Calculated properties

r²SCAN+D3(BJ) gives monoclinic TiSnSe4 (C2, monoclinic) a volumetric mass density of 5.492 g cm⁻³, a mean nearest-neighbour distance of 2.578 Å, a cell parameter a of 12.87 Å, a lattice constant b of 7.433 Å, a unit cell dimension c of 13.79 Å and a lattice angle β of the conventional cell of 117.8 °.
r²SCAN predicts that rhombohedral Mg5SSeTe3 (R3m, rhombohedral) has a volumetric mass density of 3.436 g cm⁻³, a mean nearest-neighbour distance of 2.622 Å, a cell parameter a of 4.373 Å, a unit cell dimension c of 53.88 Å and an average distance from the Mg site to its 4 nearest neighbors of 2.688 Å.
r²SCAN predicts that InNi7O12 (Im-3) has a volumetric mass density of 6.577 g cm⁻³, a mean nearest-neighbour distance of 1.897 Å, a cell parameter a of 7.129 Å and an average distance from the In site to its 12 nearest neighbors of 2.513 Å.
r²SCAN gives A15 AuTa3 (Pm-3n, cubic) (+1.2% [110] uniaxial strain) a volumetric mass density of 17.27 g cm⁻³, a mean nearest-neighbour distance of 2.685 Å, a min. Ta–1NN distance of 2.605 Å, a maximum first-shell Ta–neighbour separation r_max of 3.234 Å and an average transverse strain of -0.458 %.
r²SCAN gives Fe4CoPt3B4 (Amm2) a volumetric mass density of 12.06 g cm⁻³, a mean nearest-neighbour distance of 2.144 Å, a cell parameter a of 7.618 Å, a lattice constant b of 4.432 Å, a unit cell dimension c of 7.430 Å and an average distance from the Pt site to its 15 nearest neighbors of 2.623 Å.
r²SCAN gives trigonal Zn7MgO8 (P3m1, trigonal) a volumetric mass density of 5.333 g cm⁻³, a mean nearest-neighbour distance of 1.971 Å, a cell parameter a of 6.491 Å, a unit cell dimension c of 5.206 Å and an average distance from the Mg site to its 3 nearest neighbors of 1.960 Å.
r²SCAN gives rhombohedral B2NSb (R3m, rhombohedral) a volumetric mass density of 5.363 g cm⁻³, a mean nearest-neighbour distance of 1.788 Å, a cell parameter a of 3.282 Å, a unit cell dimension c of 31.35 Å and an average distance from the N site to its 4 nearest neighbors of 1.844 Å.
r²SCAN gives GaIn2AlN4 (I4/mmm) a volumetric mass density of 7.219 g cm⁻³, a mean nearest-neighbour distance of 2.178 Å, a cell parameter a of 4.436 Å, a unit cell dimension c of 8.938 Å and an average distance from the Ga site to its 6 nearest neighbors of 2.266 Å.